At the PET-OMAD-S (machine-learned potential) level, trigonal Si7Ge9 in P3m1 shows a lowest optical phonon frequency at Γ (imaginary shown as negative) of 35.64 cm-1.